Calculations on orthorhombic yttrium orthoaluminate with r2SCAN yield an energy of the next band above the CBM at the same k-point, relative to the CBM of 0.21 eV, a minimum energy spacing between the highest and second-highest valence bands near the band edge of 0.00 eV, a minimum eigenvalue of the hole effective-mass tensor of 1.78 m_0, a largest principal effective mass of holes of 3.81 m_0, an abs(Ev↑ − Ev↓) of 0.00 eV and a splitting between the top two valence bands at the VBM of 0.02 eV.

With r²SCAN+rVV10, we obtain for Hg3BeSe4 (I-42m) an energy of the next band above the CBM at the same k-point, relative to the CBM of 2.23 eV, a minimum energy spacing between the highest and second-highest valence bands near the band edge of 0.00 eV, a minimum eigenvalue of the hole effective-mass tensor of 0.55 m_0, a largest principal effective mass of holes of 0.59 m_0, an abs(Ev↑ − Ev↓) of 0.00 eV and a splitting between the top two valence bands at the VBM of 0.00 eV.

With r²SCAN+rVV10, we obtain for Cs3Sn2I7 (No. 139) an energy of the next band above the CBM at the same k-point, relative to the CBM of 0.04 eV, a minimum energy spacing between the highest and second-highest valence bands near the band edge of 0.27 eV, a minimum eigenvalue of the hole effective-mass tensor of 0.09 m_0, an abs(Ev↑ − Ev↓) of 0.00 eV and a splitting between the top two valence bands at the VBM of 0.29 eV.

Calculations on post-perovskite CaPtO3 with r2SCAN yield an energy of the next band above the CBM at the same k-point, relative to the CBM of 0.05 eV, a minimum energy spacing between the highest and second-highest valence bands near the band edge of 0.16 eV, a minimum eigenvalue of the hole effective-mass tensor of 1.03 m_0, a largest principal effective mass of holes of 24.46 m_0, an abs(Ev↑ − Ev↓) of 0.00 eV and a splitting between the top two valence bands at the VBM of 0.32 eV.

Calculations on Sc3Al5O12 (No. 230) with r2SCAN yield an energy of the next band above the CBM at the same k-point, relative to the CBM of 0.20 eV, a minimum energy spacing between the highest and second-highest valence bands near the band edge of 0.00 eV, a minimum eigenvalue of the hole effective-mass tensor of 4.11 m_0, a largest principal effective mass of holes of 4.11 m_0, an abs(Ev↑ − Ev↓) of 0.00 eV and a splitting between the top two valence bands at the VBM of 0.00 eV.

Calculations on Ti3O3N2 (No. 63) with r2SCAN yield an energy of the next band above the CBM at the same k-point, relative to the CBM of 0.20 eV, a minimum energy spacing between the highest and second-highest valence bands near the band edge of 0.35 eV, a minimum eigenvalue of the hole effective-mass tensor of 0.78 m_0, a largest principal effective mass of holes of 1.67 m_0, an abs(Ev↑ − Ev↓) of 0.00 eV and a splitting between the top two valence bands at the VBM of 0.45 eV.

With r²SCAN+rVV10, we obtain for HfSn2O4 (No. 135) an energy of the next band above the CBM at the same k-point, relative to the CBM of 0.73 eV, a minimum energy spacing between the highest and second-highest valence bands near the band edge of 0.00 eV, a minimum eigenvalue of the hole effective-mass tensor of 1.46 m_0, a largest principal effective mass of holes of 2.97 m_0, an abs(Ev↑ − Ev↓) of 0.00 eV and a splitting between the top two valence bands at the VBM of 0.24 eV.

With r²SCAN+rVV10, we obtain for Ag2ZnSnS4 (silver zinc tin sulfide) (No. 121) an energy of the next band above the CBM at the same k-point, relative to the CBM of 2.20 eV, a minimum energy spacing between the highest and second-highest valence bands near the band edge of 0.00 eV, a minimum eigenvalue of the hole effective-mass tensor of 0.79 m_0, a largest principal effective mass of holes of 0.90 m_0, an abs(Ev↑ − Ev↓) of 0.00 eV and a splitting between the top two valence bands at the VBM of 0.00 eV.

Calculations on zincblende beryllium polonide (No. 216) with r2SCAN yield an energy of the next band above the CBM at the same k-point, relative to the CBM of 0.86 eV, a minimum energy spacing between the highest and second-highest valence bands near the band edge of 0.00 eV, a minimum eigenvalue of the hole effective-mass tensor of 0.37 m_0, a largest principal effective mass of holes of 0.37 m_0, an abs(Ev↑ − Ev↓) of 0.00 eV and a splitting between the top two valence bands at the VBM of 0.00 eV.

Calculations on cubic perovskite strontium stannate with r2SCAN yield an energy of the next band above the CBM at the same k-point, relative to the CBM of 3.67 eV, a minimum energy spacing between the highest and second-highest valence bands near the band edge of 0.00 eV, a minimum eigenvalue of the hole effective-mass tensor of 1.88 m_0, a largest principal effective mass of holes of 1.88 m_0, an abs(Ev↑ − Ev↓) of 0.00 eV and a splitting between the top two valence bands at the VBM of 0.00 eV.

With r²SCAN+rVV10, we obtain for Ti2Sn3O10 (No. 35) an energy of the next band above the CBM at the same k-point, relative to the CBM of 0.36 eV, a minimum energy spacing between the highest and second-highest valence bands near the band edge of 0.14 eV, a minimum eigenvalue of the hole effective-mass tensor of 1.65 m_0, a largest principal effective mass of holes of 9.88 m_0, an abs(Ev↑ − Ev↓) of 0.00 eV and a splitting between the top two valence bands at the VBM of 0.29 eV.

Calculations on double perovskite Cs2NaBiBr6 with r²SCAN+rVV10 yield an energy of the next band above the CBM at the same k-point, relative to the CBM of 1.19 eV, a minimum energy spacing between the highest and second-highest valence bands near the band edge of 0.21 eV, a minimum eigenvalue of the hole effective-mass tensor of 2.35 m_0, a largest principal effective mass of holes of 2.35 m_0, an abs(Ev↑ − Ev↓) of 0.00 eV and a splitting between the top two valence bands at the VBM of 0.55 eV.

Calculations on In4Se3 (Pnnm) with r²SCAN+rVV10 yield an energy of the next band above the CBM at the same k-point, relative to the CBM of 0.29 eV, a minimum energy spacing between the highest and second-highest valence bands near the band edge of 0.23 eV, a minimum eigenvalue of the hole effective-mass tensor of 0.12 m_0, a largest principal effective mass of holes of 1.09 m_0, an abs(Ev↑ − Ev↓) of 0.00 eV and a splitting between the top two valence bands at the VBM of 0.28 eV.

With r2SCAN, we obtain for Sc2GeTe4 (No. 166) an energy of the next band above the CBM at the same k-point, relative to the CBM of 0.05 eV, a minimum energy spacing between the highest and second-highest valence bands near the band edge of 0.48 eV, a minimum eigenvalue of the hole effective-mass tensor of 0.41 m_0, a largest principal effective mass of holes of 0.57 m_0, an abs(Ev↑ − Ev↓) of 0.00 eV and a splitting between the top two valence bands at the VBM of 0.65 eV.

With r2SCAN, we obtain for β-silicon nitride an energy of the next band above the CBM at the same k-point, relative to the CBM of 0.25 eV, a minimum energy spacing between the highest and second-highest valence bands near the band edge of 0.52 eV, a minimum eigenvalue of the hole effective-mass tensor of 0.91 m_0, a largest principal effective mass of holes of 1.85 m_0, an abs(Ev↑ − Ev↓) of 0.00 eV and a splitting between the top two valence bands at the VBM of 1.17 eV.

With r²SCAN+rVV10, we obtain for Zr(SO4)2 (zirconium sulfate) (No. 62) an energy of the next band above the CBM at the same k-point, relative to the CBM of 0.00 eV, a minimum energy spacing between the highest and second-highest valence bands near the band edge of 0.00 eV, a minimum eigenvalue of the hole effective-mass tensor of 3.52 m_0, a largest principal effective mass of holes of 15.93 m_0, an abs(Ev↑ − Ev↓) of 0.00 eV and a splitting between the top two valence bands at the VBM of 0.06 eV.